When Ti2GeO2 [No. 12] is calculated with PBEsol, the total magnetic moment per atom is 0.00 μB/atom.

We ran PBEsol on NbNiAs [No. 62] and found that its total magnetic moment per atom is 0.00 μB/atom.

We ran r2SCAN on Co4CuC4 [No. 164] (remark: the magnetic order is undecided) and found that its total magnetic moment per atom is 0.78 μB/atom.

When In2RuMoSe6 [No. 1] is calculated with r²SCAN+rVV10, the total magnetic moment per atom is 0.00 μB/atom.

When GdIn2O4 [No. 185] is calculated with r2SCAN, the total magnetic moment per atom is 0.00 μB/atom.

When ScCoPdSn [P4/nmm] is calculated with r2SCAN (remark: the magnetic order is undecided), the total magnetic moment per atom is 0.34 μB/atom.

We ran r2SCAN on ZnAlN [No. 156] and found that its total magnetic moment per atom is 0.00 μB/atom.

When RuAu3P3 [No. 14] is calculated with r²SCAN+rVV10, the total magnetic moment per atom is 0.00 μB/atom.

When PdPtZn2 [No. 139] is calculated with BEEF-vdW, the total magnetic moment per atom is 0.00 μB/atom.

We ran r2SCAN on SrCeBiAuO6 [No. 6] and found that its total magnetic moment per atom is 0.00 μB/atom.

We ran r2SCAN on LaFe4Al8 [No. 1] (remark: the magnetic order is undecided) and found that its total magnetic moment per atom is 0.00 μB/atom.

We ran r²SCAN+rVV10 on IrSb2O5 [No. 7] (remark: the magnetic order is undecided) and found that its total magnetic moment per atom is 0.01 μB/atom.

We ran r2SCAN on BaP2 [P21/m] and found that its total magnetic moment per atom is 0.00 μB/atom.

We ran r²SCAN+rVV10 on MoPt3P5 [No. 156] (remark: the magnetic order is undecided) and found that its total magnetic moment per atom is 0.11 μB/atom.

We ran r2SCAN on LiAlB4C4 [P63mc] and found that its total magnetic moment per atom is 0.00 μB/atom.

We ran r2SCAN on Na6Cd2O2(O2)3 [R3m] and found that its total magnetic moment per atom is 0.00 μB/atom.